According to vdW-DF2, Ge3PbC6 (space group R3m, No. 160) has a density of states within about 0.2 eV of the Fermi level of 0.124 states/eV per atom.
According to TASK, SrIr2Si2 (space group I4/mmm, No. 139) (+1.5% [100] uniaxial strain) has a density of states within about 0.2 eV of the Fermi level of 0.221 states/eV per atom.
At the r2SCAN level, Co3Fe3Cu2 (space group Cmmm) shows a density of states within about 0.2 eV of the Fermi level of 0.567 states/eV per atom, a spin polarisation near the Fermi level of -57.50 % and a largest spin moment on one atom of 2.976 μB.
According to PBEsol, Ge5Si4C (space group Imm2) (-3% biaxial strain in the (001) plane) has a density of states within about 0.2 eV of the Fermi level of 0.129 states/eV per atom, an energy relative to the unstrained cell of 18.39 meV/atom and a mean in-plane stress, positive in tension of -5.261 GPa.
According to HSE06, Heusler MnFe2Si has a density of states within about 0.2 eV of the Fermi level of 0.677 states/eV per atom, a spin polarisation near the Fermi level of -54.26 % and a largest spin moment on one atom of 2.893 μB.
According to WC, rock-salt NbC (space group Fm-3m) has a density of states within about 0.2 eV of the Fermi level of 0.369 states/eV per atom and a mean Fermi velocity of 8.030 10⁵ m/s.
According to HSE06, Ba3CoC4 (space group C2/m, No. 12) has a density of states within about 0.2 eV of the Fermi level of 0.270 states/eV per atom.
According to HSE06, Sc2ZrAs3 (space group I4/mmm, No. 139) has a density of states within about 0.2 eV of the Fermi level of 0.229 states/eV per atom.
At the LDA level, Ag2AuAl (space group P4/mmm, No. 123) shows a density of states within about 0.2 eV of the Fermi level of 0.273 states/eV per atom and a mean Fermi velocity of 9.566 10⁵ m/s.
According to SOGGA11, Ba4AgAu2Bi (space group R-3m, No. 166) (fixed Ca4AgAu2Bi cell) has a density of states within about 0.2 eV of the Fermi level of 0.476 states/eV per atom.
At the rev-vdW-DF2 level, CuAlOSe (space group P4/nmm, No. 129) shows a density of states within about 0.2 eV of the Fermi level of 0.257 states/eV per atom.
According to r2SCAN+rVV10, AgCuSe6 (space group C2/m) (-1% biaxial strain in the (100) plane) has a density of states within about 0.2 eV of the Fermi level of 0.341 states/eV per atom, an energy relative to the unstrained cell of 0.857 meV/atom and a mean in-plane stress, positive in tension of -0.515 GPa.
According to optPBE-vdW, TiZn2Al5 (space group C2/m, No. 12) (+2% biaxial strain parallel to (010)) has a density of states within about 0.2 eV of the Fermi level of 0.337 states/eV per atom.
According to rSCAN, PtCuGaAl (space group F-43m, No. 216) has a density of states within about 0.2 eV of the Fermi level of 0.210 states/eV per atom and a mean Fermi velocity of 11.97 10⁵ m/s.
According to PBEsol, La2Pd3CuGa4 (space group P-4m2) (-1.6% uniaxial strain along [100]) (remark: doubtful) has a density of states within about 0.2 eV of the Fermi level of 0.629 states/eV per atom and an energy relative to the unstrained cell of 1.404 meV/atom.
According to r2SCAN, V2CSb (space group P63/mmc, No. 194) (+4.5% biaxial strain parallel to (0001)) has a density of states within about 0.2 eV of the Fermi level of 0.884 states/eV per atom, an energy relative to the unstrained cell of 51.53 meV/atom and a mean in-plane stress, positive in tension of 12.64 GPa.
At the r2SCAN level, HfAu4Cd (space group C2/m, No. 12) (fixed HfAu4Zn cell) shows a density of states within about 0.2 eV of the Fermi level of 0.290 states/eV per atom, a shear modulus (Hill average) of 47.39 GPa, a Young's modulus (Hill average) of 130.9 GPa, a Poisson's ratio (Hill average) of 0.382, a longitudinal speed of sound in a polycrystal of 3.804 km/s and a transverse speed of sound in a polycrystal of 1.665 km/s.
At the PBEsol level, MnFe5 (space group Amm2, No. 38) shows a density of states within about 0.2 eV of the Fermi level of 1.136 states/eV per atom and a largest spin moment on one atom of 0.436 μB.
According to LDA, RhPtNiGa (space group F-43m, No. 216) (+0.75% biaxial strain parallel to (110)) has a density of states within about 0.2 eV of the Fermi level of 1.212 states/eV per atom, a mean Fermi velocity of 1.889 10⁵ m/s, a spin polarisation near the Fermi level of -48.86 %, a largest spin moment on one atom of 0.482 μB, a magnetocrystalline anisotropy (positive for an easy axis) of 0.007 meV/atom and a magnetocrystalline anisotropy per volume (positive for an easy axis) of 0.091 MJ/m³.
At the PBEsol level, Sc2AsSe (space group Pmmn, No. 59) shows a density of states within about 0.2 eV of the Fermi level of 0.380 states/eV per atom, a shear modulus (Hill average) of 57.00 GPa, a Young's modulus (Hill average) of 141.1 GPa, a Poisson's ratio (Hill average) of 0.238, a longitudinal speed of sound in a polycrystal of 5.692 km/s and a transverse speed of sound in a polycrystal of 3.337 km/s.
According to LDA, MgZnPt3Si (space group R3m) (remark: doubtful) has a density of states within about 0.2 eV of the Fermi level of 0.188 states/eV per atom.
According to HSE06, ZnBi2 (space group P-3m1) (remark: doubtful) has a density of states within about 0.2 eV of the Fermi level of 0.288 states/eV per atom.
According to BEEF-vdW, NbIr2 (space group C2/m) has a density of states within about 0.2 eV of the Fermi level of 0.941 states/eV per atom.
At the r2SCAN level, Zr3Fe2Cu (space group P4/mmm, No. 123) shows a density of states within about 0.2 eV of the Fermi level of 0.549 states/eV per atom.